{"compound": "monoclinic zirconia", "space_group": "P2_1/c, monoclinic", "system": "C_O–Cl_O pair, charge -2, spin 1/2, on the O site with 4 Zr at a mean 2.21 Å and the O site with 3 Zr at a mean 2.09 Å, about C1 symmetry, nucleus: Zr with 7 O at 2.06 to 2.28 Å, 3.11 Å from the atom with the most spin", "method": "PBEsol on HSE06 geometries", "remark": "hardly checked against measurements for such a metal; much of the isotropic part may be the PAW potential's error; the isotropic part is numerically unsure by about 3 MHz; the orbital term is left out, and may be large; the isotropic part lacks core polarization", "isotropic ⁹¹Zr hyperfine coupling a [MHz]": 26.5}